Calculated properties

NiAl2Se4 (space group C2/m) (fixed NiCo2Se4 cell) was studied in PBEsol, where its N(E) within ~0.2 eV of EF equals 0.368 states/eV per atom.